DFT results

We ran harmonic transition-state theory on optB88-vdW//rev-vdW-DF2 on H₂O* → OH* + H* on EtCp-precovered Ru(101̄5) (1.8 EtCp/nm²) (in-plane cell area 1.69 nm²) (remark: the same calculation in rev-vdW-DF2 missed its lab check on clean surfaces' barriers; any barrier to entering the layer is left out) and found that its log10 of the reactive sticking probability at 300 °C, assuming no blocking by the layer is -0.7. We ran rev-vdW-DF2//r2SCAN+rVV10 on the etch step (*O)2SiF2 + HF(g) + iPrOH(g) → (*O)SiF3 + *OH + CH3(CH(CH3)(OH))(g) (HF breaking the Si-O back bond, with iPrOH as the proton's relay; once the site has reacted with 1 HF) on amorphous SiO₂ with a surface OH density of 4.1 nm⁻² (fourfold-coordinated Si, initially 1.57/1.58 Å from its F neighbors and 1.60/1.61 Å from its O neighbors, 1.61 Å bond dissociates, 1.45 nm² simulation cell) (remark: not checked against measurements; one patch of a glass that a learned potential made; one site of one small amorphous model; the surface is metastable, as it has a lower form) and found that its total binding energy of the two coadsorbed reactants relative to the free molecules and surface (negative if bound) is -1.65 eV. When the reaction O-H* + Ga(NMe2)3 → O-Ga(NMe2)2* + HNMe2 (first ligand exchange) on hydroxylated rutile SnO₂(110) with 4.7 terminal and 4.7 bridging OH groups per nm² (A = 1.29 nm² per surface cell) is calculated with HSE06-D3(BJ)//r2SCAN+rVV10 (remark: not checked against measurements; sensitive to the slab's thickness), the net reaction energy including product desorption, from separated reactants to separated products is -0.70 eV, the E(adsorbed products) − E(separated reactants), before desorption is -2.43 eV and the E_des of the gaseous product is 1.73 eV. When a vacancy of Ti in rutile TiO2 [P42/mnm] (net spin 1 μB at charge -1 and 0 μB at charge -2, in a metastable form at charge -2) is calculated with DD-r2SCAN (remark: one charge is never the lowest (negative U); depends on the cell's size; such barriers missed their lab check, and real ones can be far lower), the classical activation energy for electron capture at charge -1, from the CC diagram is 0.02 eV and the Marcus electron-capture barrier, q = -1 is 0.01 eV.